DFT results

Task: estimate the DFT-HSE06 result for hexagonal HfRuGe (P-6m2).
Answer: elastic Debye temperature θD 282.6 K